Computed values

| Compound | System | Functional | Remark | Segregation energy at the most stable site, relative to a substitutional site in bulk Ru (negative = favorable segregation) [eV] |
|---|---|---|---|---|
| Co at the Σ7 (0001) twist boundary in hexagonal close-packed Ru | 1.33 nm² per solute atom | DFT-PBEsol | the same calculation in r2SCAN missed its lab check | -0.19 |